Calculated properties

According to LAK on r²SCAN geometries, an In atom (bonded to 5 O; 2.67 Å from the defect) at interstitial H (charge -1; as a hydroxyl; nearest metals Zn at 2.6 Å, In at 2.7 Å, Ga at 3.4 Å, Ga at 3.5 Å and Zn at 3.6 Å) in InGaZnO4 in a low-density amorphous state at 5.24 g/cm³ (remark: such values missed their lab check, which had only other elements; a learned potential made the glass; metals trap two of the electrons, and in HSE06 such forms are almost never as stable as charge +1; includes a lasting rearrangement of the glass) has a quadrupole coupling C_Q of ¹¹⁵In of 275 MHz.
According to HSE06 ΔSCF on r²SCAN+rVV10 geometries, a surface Ga atom (bonded to 3 As, and to P of the adsorbate; 0.5 Å below the adsorbate-free surface's top heavy atom) beside intact adsorbed PH3 on clean (110) surface of GaAs (adsorption density 0.74 nm⁻²) (remark: its lab check passed, but had no case like this; its calibration, in a metal, may not carry over) has a core-level Ga 2p3/2 binding energy (from the vacuum level of the adsorbate-free surface, calibrated to one measured line) of 1121.95 eV.
According to r²SCAN+rVV10, a C atom (in a molecule with no bond to the surface; bonded to N and 2 C; C-N 1.36 Å, C-C 1.39 to 1.41 Å) of intact adsorbed benzotriazole on Si(100)-(2×1), with one OH and one H on each dimer, and every OH on the same side of the row (coverage 0.85 per nm²) (remark: the surface is metastable, as it has a lower form) has a height above the adsorbate-free surface's top heavy atom of 2.2 Å.
At the r²SCAN level, a Rh-on-Ti substitution (RhTi) in rutile titania (space group P4_2/mnm, no. 136) (total magnetic moment 3 μB for q = +2 and 2 μB for q = +1) (remark: depends on the cell's size) shows a mass-weighted displacement ΔQ between the charge states (+2/+1) of 1.96 amu^½ Å and a largest displacement of an atom between the charge states (+2/+1) of 0.10 Å.
At the TASK on r²SCAN geometries level, In2O3 (Ia-3) with Re on 3.12% of the In sites (9.5×10²⁰ cm⁻³) (periodic array of neutral dopants, site beside 6 O, at the undoped r2SCAN lattice, site symmetry -3, no spin-orbit coupling) (remark: not checked against measurements) shows a calculated mean energy of the majority-spin impurity band in the gap (above the valence band edge) of 1.37 eV, a calculated bottom of the majority-spin impurity band in the gap (above the valence band edge) of 1.19 eV, a calculated top of the majority-spin impurity band in the gap (above the valence band edge) of 1.46 eV, a filling of the majority-spin impurity band in the gap of 100 %, a share on Re of the majority-spin impurity band in the gap of 64 % and a share on Re's neighbors of the majority-spin impurity band in the gap of 20 %.
At the HSE06 on r²SCAN geometries level, a Ga atom (bonded to 5 O at 1.87 to 2.15 Å) in amorphous indium gallium zinc oxide with an atomic ratio of In:Ga:Zn = 1:1:4 (non-defective cell, melt-quench realization 6) (remark: such values missed their lab check; a learned potential made the glass) shows a quadrupole coupling C_Q of ⁷¹Ga of 12.1 MHz.
According to r²SCAN with a full core hole, an O atom (neighbours Ga at 1.97 Å (which has 4 O), Ga at 1.98 Å (4 O), Zn at 1.99 Å (4 O), In at 2.31 Å (5 O); 1.99 Å from the defect) at an O vacancy (charge +2; the missing O was bonded to 1 Ga and 3 Zn; nearest metals Zn at 1.7 Å, Zn at 2.4 Å, Ga at 2.4 Å, Zn at 3.0 Å and Ga at 3.3 Å) in amorphous In-Ga-Zn oxide (In:Ga:Zn = 1:1:2) (remark: such values missed their lab check; a learned potential made the glass; includes a lasting rearrangement of the glass) has a shift of the onset of the O K-edge absorption (relative to the same atom without the defect) of 0.30 eV and a shift of the centroid of the O K-edge absorption (relative to the same atom without the defect) of 0.20 eV.
At the PBEsol on HSE06 geometries level, a Se-on-C substitution (SeC) in 4H-carborundum (4H, charge state +1, S = 1/2, hexagonal C site, approximately Cs symmetry) shows a net spin on all the C atoms of 0.29 electrons, a net spin on all the Se atoms of 0.02 electrons and a net spin on all the Si atoms of 0.69 electrons.
According to harmonic transition-state theory on rev-vdW-DF2, the reaction Al(N(CH3)2)3* → Al(N(CH3)2)2* + N(CH3)2* on Al-terminated RuAl(100) precovered with 1.9 tmm per nm² (1.61 nm² cell, tmm: trimethylenemethane) (remark: this method missed its lab check on clean surfaces' barriers; may be too fast, as any rise to the separated fragments isn't counted) has a log10 of the forward rate constant in s⁻¹ (200 °C) of 5.6, a log10 of the forward rate constant in s⁻¹ (300 °C) of 6.9, a log10 of the forward rate constant in s⁻¹ (400 °C) of 7.8 and a log10 of the reaction probability per collision from the gas (300 °C, if the layer doesn't block it) of 0.0.
At the r²SCAN level, tellurium-doped BAs (F-43m) with a dopant concentration of 5.7×10²⁰ atoms/cm³ (1.56% of the arsenic replaced) (without spin-orbit coupling, periodic arrangement of neutral dopant atoms, undoped bulk r2SCAN cell dimensions) (remark: not checked against measurements) shows a Fermi level above the conduction band edge (undoped host with as many electrons in jellium) of 0.199 eV.
At the PBEsol level, the band of the O-C stretch of CH3 bonded to O (3 modes per cell) at the reacting site after the step O-H* + Si(nPr)(OMe)3 → O-Si(nPr)(OMe)2* + MeOH on amorphous SiO2 surface model (OH coverage = 4.1 nm⁻²) (A_cell = 1.5 nm²) (remark: such values missed their lab check in r2SCAN+rVV10; one small patch, and a learned potential made the glass; another conformer than in r2SCAN+rVV10; the product may have lower forms) shows a harmonic wavenumber (intensity-weighted mean) of 1087 cm-1.
According to PBEsol ΔSCF on r²SCAN geometries, Sc on Hf's site next to a vacancy of O in monoclinic HfO2 (space group P21/c) (charge -1, on the O site with 4 Hf at 2.14 to 2.25 Å, atom: Sc with 6 O at 2.06 to 2.31 Å, part of the defect) (remark: such values missed their lab check, which had only other elements) has a core-level Sc 2p binding-energy shift (relative to Sc on Hf's site at charge -1) of -0.72 eV.